Computed values

EtCp adsorbed on Si-terminated NiSi2(111) precovered with 13.0 Si per nm², in-plane cell area 1.15 nm² by optB88-vdW//rev-vdW-DF2 (remark: the same calculation in rev-vdW-DF2 missed its lab check on clean surfaces) => formation energy (against CH4(g) and H2(g)) 5.83 eV, change in adsorption energy from the clean surface (positive if weaker) -0.19 eV
hydrogen-terminated Si$_{0.5}$Ge$_{0.5}$ (100) in the 2×1 reconstruction with singly capped dimer atoms, recoil ejection of H from the surface, recoil of the topmost H atom (1 H-Ge bond to the surface) at 50° to the outward normal, random open azimuth, 1.22 nm² supercell at 0 K by r2SCAN molecular dynamics (remark: not checked against measurements) => outward kinetic energy left to the H once it has escaped (estimated after a recoil of 4.046 eV) 0.03 eV, outward kinetic energy left to the H once it has escaped (estimated after a recoil of 4.269 eV) 0.10 eV, outward kinetic energy left to the H once it has escaped (estimated after a recoil of 5.46 eV) 0.49 eV, outward kinetic energy left to the H once it has escaped (estimated after a recoil of 7.371 eV) 1.22 eV
CH2NH adsorbed on Al/Cu-terminated θ-CuAl2(101) by detailed balance with unit sticking on rev-vdW-DF2 (remark: this method missed its lab check on binding energies) => log10 of the desorption rate constant in s⁻¹ (200 °C) 0.8, log10 of the desorption rate constant in s⁻¹ (300 °C) 3.8, log10 of the desorption rate constant in s⁻¹ (400 °C) 5.8
F-terminated amorphous SiO$_2$ (4.1 F nm⁻²), N atom (bonded to 2 C and Hf; one of 3 alike) of intact adsorbed Hf(NEtMe)4, adsorption density 0.69 nm⁻² by r2SCAN on r2SCAN+rVV10 geometries (remark: one small patch, and a learned potential made the glass; the surface is metastable, as it has a lower form) => Bader charge of N (ground state) -1.30 e, Bader charge of N (with the core hole, counting its charge) -1.20 e, adsorbate's gain of Bader electrons with the core hole (which overstates the charge transfer) 0.08, range of the initial-state N 1s shifts over the like atoms (highest less lowest) 0.24 eV
aqueous conversion of [Ta(C6H6NO6)(OH)2(H2O)] (pentagonal bipyramidal, singlet, ligand bound by 1 amine N and 3 carboxyl O) to [Ta(C6H6NO6)(OH)2(H2O)2] (dodecahedral, singlet, ligand bound by 1 amine N and 3 carboxyl O), balanced by liquid water; ligand, in any protonation state: nitrilotriacetate by ωB97M-V/SMD//B3LYP-D4 with no outer waters (remark: not checked against measurements) => standard Gibbs energy change at 25 °C 20.2 kJ/mol
CH$_3$N(CH$_3$)CH$_2$CH$_2$NCH$_2$ adsorbed on the (10$\bar{1}$1) facet of Ni$_2$Al$_3$ with Al as the terminating layer by rev-vdW-DF2 => zero-point energy change on adsorption 0.05 eV, net Bader charge on the adsorbate -1.70 e, work function change on adsorption (one adsorbate per 1.21 nm²) -0.93 eV, highest harmonic wavenumber of the adsorbate 3031 cm-1
otherwise clean GaAs(111)A 2×2 surface, reaction C2H5* → C2H5(g) (desorption of a radical) at a surface Ga atom, one As neighbor left uncapped, A$_{cell}$ = 1.66 nm² by HSE06-D3(BJ)//r2SCAN+rVV10 (remark: not checked against measurements) => desorption energy 1.26 eV
HfO2 [Pca21], Al on Hf's site next to Ta on Hf's site, charge +1, spin 1/2, about C1 symmetry, nucleus: O with 3 Hf at 2.02 to 2.22 Å, 2.68 Å from the atom with the most spin by DD-PBE0 on HSE06 geometries (remark: the electron may be partly the host's own) => isotropic ¹⁷O hyperfine coupling a -10.3 MHz, axial ¹⁷O hyperfine coupling b (A∥ = a + 2b) -9.63 MHz, quadrupole coupling eQVzz/h of ¹⁷O 1.87 MHz, net spin on the atom (in its Voronoi cell) 0.054 electrons
rearranged configuration of F- and NH-bearing amorphous Si$_3$N$_4$, recoil ejection of Si from the surface, 18.44 eV primary knock-on atom Si, 1.73 Å deeper than the outermost atom, 4 Si–N bonds to the slab, directed along the normal toward vacuum, 1.16 nm² cell, 0 K, one simulation by r2SCAN molecular dynamics (remark: a learned potential made the glass) => rise of the Si (at 4.94 fs) 0.54 Å, rise of the Si (at 10.74 fs) 1.06 Å, rise of the Si (at 17.17 fs) 1.58 Å, rise of the Si (at 22.92 fs) 2.01 Å, rise of the Si (at 30.52 fs) 2.53 Å, rise of the Si (at 39.32 fs) 3.01 Å
rutile TiO$_2$ [P4$_2$/mnm], ruthenium atom occupying a titanium lattice site (RuTi), charge +1, spin 3/2, about D2h symmetry, nucleus: Ti with 6 O at 1.93 to 2.02 Å, 3.59 Å from the atom with the most spin, mean of 4 alike by hybrid DFT (HSE06) (remark: hardly checked against measurements for such a metal) => isotropic ⁴⁷Ti hyperfine coupling a -0.75 MHz, axial ⁴⁷Ti hyperfine coupling b (A∥ = a + 2b) -0.17 MHz
non-crystalline In-Ga oxide of metal composition In:Ga = 2:1, In atom (with a share of the trapped electrons; neighbours O at 2.14, 2.19, 2.23, 2.27 and 2.44 Å; nearest metal Ga at 3.14 Å; 2.06 Å from the defect) at an O vacancy (charge 0; the missing O was bonded to 2 In and 2 Ga; nearest metals Ga at 1.6 Å, In at 2.1 Å, Ga at 2.2 Å, In at 2.4 Å and Ga at 3.4 Å) by LAK on r2SCAN geometries (remark: such values missed their lab check, which had only other elements; a learned potential made the glass; the structure isn't a minimum in HSE06; the sign means little, as η is near 1) => quadrupole coupling C_Q of ¹¹⁵In 117 MHz, field-gradient asymmetry η 0.90
α-Al2O3 [R-3c], As on O's site, net spin 1 μB at charge +2 and 0 μB at charge +1 by HSE06 + one-dimensional multiphonon theory (remark: one charge is never the lowest (negative U); such values missed their lab check badly, and real capture can be far faster) => direct multiphonon capture cross-section at 300 K (hole capture at charge +1) 1.8e-23 cm², direct multiphonon capture cross-section at 450 K (hole capture at charge +1) 1.7e-22 cm², direct multiphonon capture coefficient at 300 K (hole capture at charge +1) 1.5e-16 cm³/s, activation energy of the capture cross-section near 300 K (hole capture at charge +1) 0.13 eV
gas-phase dissociation TeMe(OSiMe3) → TeMe + OSiMe3 by r2SCAN-D4//ωB97X-D3(BJ) (remark: not checked against measurements) => bond dissociation energy at 0 K 2.58 eV
GeSe with an amorphous structure, reaction Ge-Ge + H2S → Ge-SH + H-Ge of one molecule with one Ge-Ge bond, at one 2.5 Å bond picked for a low product and as typical, with the attacked Ge bonded to 3 Se and 1 Ge, and the leaving Ge to 4 Ge at angles of 82°, 107° and 112° to the bond, before the molecule comes by r2SCAN+rVV10 (remark: a learned potential made the glass) => Bader charge of the attacked Ge 0.71 e, Bader charge of the leaving Ge 0.08 e
amorphous In-Ga-Zn oxide (In:Ga:Zn = 2:3:1), O atom (bonded to 1 In and 2 Ga at 1.82 to 2.38 Å), defect-free, quenched sample 4 by DFT (r2SCAN) (remark: such values missed their lab check; a learned potential made the glass) => quadrupole coupling C_Q of ¹⁷O 5.41 MHz, field-gradient asymmetry η 0.47
amorphous In-Zn oxide (In:Zn = 2:1), O atom (bonded to 3 In and 1 Zn; 3.44 Å from the defect) at interstitial H (charge -1; as H on metal; nearest metals In at 1.9 Å, In at 2.0 Å, In at 2.2 Å, In at 3.0 Å and Zn at 3.3 Å) by DFT (r2SCAN) (remark: such values missed their lab check; a learned potential made the glass; usually not the lowest form at this charge; includes a lasting rearrangement of the glass) => quadrupole coupling C_Q of ¹⁷O 2.84 MHz, field-gradient asymmetry η 0.38
non-crystalline In-Zn oxide of metal composition In:Zn = 1:1, O atom (neighbours Zn at 2.06 Å (which has 4 O), Zn at 2.17 Å (5 O), In at 2.22 Å (6 O), In at 2.29 Å (6 O), In at 2.29 Å (6 O)), pristine structure from quench run 6, 1 eV line broadening, absolute energy scale set by the measured peak of ZnO by r2SCAN with half a core hole (remark: not checked against measurements; a learned potential made the glass) => peak cross-section of the O K-edge absorption (1st of 3 peaks) 1.05 Mb, peak cross-section of the O K-edge absorption (2nd of 3 peaks) 1.03 Mb, peak cross-section of the O K-edge absorption (3rd of 3 peaks) 1.22 Mb
bare AlN(10$\bar{1}$0) surface, ordered monolayer of the amine C18H39N (R-NH2 → RNH2*, R = octadecyl), 3.24 molecules/nm², 1 per cell by r2SCAN+rVV10 on rev-vdW-DF2 geometries (remark: this kind of calculation missed its lab check; such changes were mostly too negative; protons moved, so the layer isn't quite the equation's product) => change in work function on coating (the step in the vacuum level, with no band bending) -0.35 eV
a shorted capacitor of tetragonal (P4mm) BaTiO3 (001) on SrO-ended SrRuO3(001) and under Ag(001), 17 cation planes thick, ending in TiO2, cubic perovskite SrRuO3 and fcc Ag strained to fit the film, abrupt single-domain model, polarized away from the top interface by r2SCAN+rVV10 (remark: not checked against measurements) => out-of-plane strain in the film's middle (relative to the bulk at the same in-plane lattice) 0.2 %, mean out-of-plane polar cation-anion offset in the bulk 0.14 Å
Cu [Fm-3m], ordered alloy with Hf on 1 of 16 Cu sites, neutral Cu15Hf cell of symmetry Im-3m, in tension along [110], other stresses relaxed by DFT (r2SCAN) => true tensile stress (at 6% tensile strain) 3.75 GPa, true tensile stress (at 6.8% tensile strain) 3.69 GPa, true tensile stress (at 7.5% tensile strain) 3.56 GPa
Y-substituted wurtzite Al$_{0.67}$Sc$_{0.33}$N (16.7% cation-site substitution), uniform switching path through layered-hexagonal, (0001) film, ε$_{biax}$ = -2%, one quasirandom Al$_{24}$Sc$_{16}$Y$_8$N$_{48}$ cell by r2SCAN+rVV10 (remark: this method missed its lab check; real films switch at far lower fields) => intrinsic coercive field from the path's steepest slope (forward) 31.1 MV/cm, intrinsic coercive field from the path's steepest slope (backward) 31.1 MV/cm
second saddle point on the aqueous H$_2$O$_2$ oxidation pathway of the Cd-Te bond of Cd(OH)(H$_2$O)$_2$-TeH, a cluster model of CdTe, 3 further explicit waters, etchant at 1 mol/L, multistep oxidation; at this point: H transfer by ωB97M-V/SMD//B3LYP-D4 => Cd-Te Wiberg bond order (bond to the leaving group) 0.38, intrinsic atomic orbital charge on the central Cd 1.44 e, intrinsic atomic orbital charge on the leaving Te 0.62 e
TaN [P-6m2], interstitial P, most stable site, P takes a site of N and pushes that atom out, P next to 1 N and 6 Ta, host N displaced off the lattice sites by DFT (r2SCAN) => vibrational energy ħω of P in the fixed host (lowest of three modes) 57 meV, vibrational energy ħω of P in the fixed host (middle of three modes) 60 meV, vibrational energy ħω of P in the fixed host (highest of three modes) 68 meV
single-layer CuYP$_2$Se$_6$ with the CuInP$_2$S$_6$ structure, upward dipole, relaxed starting from a polar structure by DFT (PBEsol) (remark: not checked against measurements; another form is lower than the polar one) => lattice constant 6.427 Å, thickness between its outer atomic planes 3.49 Å, out-of-plane 2D polarization (positive upward) 2.21 pC/m, electrostatic potential step (vacuum above minus below) 0.250 V